Calculated properties

Sc4Ru3Al (space group Im-3m) | r2SCAN meta-GGA | net magnetic moment μ: 0.00 μB per atom
Co4IrPt (space group P4/mmm) | r2SCAN meta-GGA | net magnetic moment μ: 1.60 μB per atom